First-principles data

compound	case	method	remark	shortest W–C bond length [Å]	largest bond length d(W–C) [Å]	vertical position with respect to the top non-H surface atom prior to adsorption [Å]
β-Si3N4(0001) with 6.0 NH2 and 6.0 NH per nm²	W atom (in C6O6W; bonded to 6 C) of reacted W(CO)6 (turned into C6H2NO6W (with NH2 from the slab, on Si)), coverage 0.67 per nm²	r2SCAN+rVV10	other products may be lower	2.02	2.23	2.9